Simulation summary

Crystal & Symmetry & Case & Method & Remark & Result \\
\hline
La3FeGa3Ge2 & P-62m & (10-10) surface, 12.3 Å film & N12 & doubtful: it includes the strain energy of another functional's geometry & surface energy 0.93 J/m² \\
TiTaMo3 & Fmm2 & - & DFT (r2SCAN) & - & volume 16.1 Å³ per atom \\
Fe2P2O7 & P21/c & (010) surface, 9.8 Å film & GAM & doubtful: it includes the strain energy of another functional's geometry & surface energy 0.43 J/m² \\
monoclinic SrZn$_2$AlSi & C2, #5 & - & DFT (r2SCAN) & - & density of states within about 0.4 eV of the Fermi level 0.214 states/eV per atom \\